Computed values

- Y$_{3}$PdIn$_{2}$Al$_{3}$ in P$\bar{6}$2m, (10$\bar{1}$0)-oriented surface, 12.3 Å slab: r2SCAN work function 3.51 eV